{"formula": "beta-Si3N4", "sg": "P63/m", "case": "Al_Si-O_i, charge +1, spin 1, about C1 symmetry, nucleus: N with 2 Si at 1.73 to 1.75 Å and 1 Al at 1.83 Å, 3.0 Å from the atom with the most spin", "xc": "DD-PBE0 on HSE06 geometries", "remark": "the sign means little, as η is near 1", "quadrupole coupling eQVzz/h of ¹⁴N [MHz]": 1.88}
{"formula": "GaN", "case": "V_Ga-H_i, charge +1, spin 3/2, about Cs symmetry, nucleus: N with 3 Ga at 1.94 to 1.95 Å, with the most spin, mean of 3 alike", "xc": "r2SCAN on HSE06 geometries", "remark": "a state with opposed spins is lower; the ground state is unsure", "quadrupole coupling eQVzz/h of ¹⁴N [MHz]": 4.18, "net spin on the atom (in its Voronoi cell) [electrons]": 0.821}